Simulation summary

[r2SCAN+rVV10] amorphous Hf2Si2O5N2, reaction Si-O + H2 → Si-H + H-O of one molecule with one Si-O bond, at one 1.63 Å bond picked for a low product, with the attacked Si bonded to 1 O and 3 N, and the leaving O to 1 Si and 2 Hf at angles of 123° and 126° to the bond (remark: this method missed its lab check on reaction energies; a learned potential made the glass; other bonds change too; the search is unsure in glasses with a metal): free energy of reaction (each gas at 1 bar, 25 °C) = 0.58 eV, free energy of reaction (each gas at 1 bar, 400 °C) = 1.05 eV, free energy of reaction (each gas at 1 bar, 900 °C) = 1.69 eV
[r2SCAN+rVV10] amorphous Nb2O5, reaction Nb-O + HCl → Nb-Cl + H-O of one molecule with one Nb-O bond, at one 1.94 Å bond picked as typical, with the attacked Nb bonded to 7 O, and the leaving O to 2 Nb at an angle of 166° to the bond (remark: this method missed its lab check on reaction energies; a learned potential made the glass; other bonds change too; the search is unsure in glasses with a metal; the molecule falls apart with no barrier; the attacked bond doesn't fully break): free energy of reaction (each gas at 1 bar, 25 °C) = 0.58 eV, free energy of reaction (each gas at 1 bar, 400 °C) = 1.19 eV, free energy of reaction (each gas at 1 bar, 900 °C) = 1.98 eV